Calculated properties

[DFT (r2SCAN)] Bi4Sb2Te9, neutral Sb vacancy defect in a sheet, 30-atom cell (remark: doubtful: the cell, or its vacuum, may be too small for this result): work function = 5.40 eV